Computed values

formula & symmetry & case & method & calculated band gap [eV] \\
\hline
Al4ZrSiO10 & Amm2 & - & HSE06 & 6.29 \\
Mo₂V & Cmcm & - & HSE06 & 0.00 \\
SnMnNa₂Br₆ & R3 & - & rSCAN & 2.51 \\
TaSr₂NO₃ & Cmcm & - & OFR2 & 1.03 \\
Sn₅S₄Te & R3̄m & same cell size and shape as Pb₅S₄Te & LDA & 0.00 \\
sinoite (Si₂N₂O) & - & - & PBEsol & 4.94 \\
W₄VZr & F4̄3m & - & HSE06 & 0.00 \\
NiCoGeSi & Pmn2₁ & - & SCAN & 0.00 \\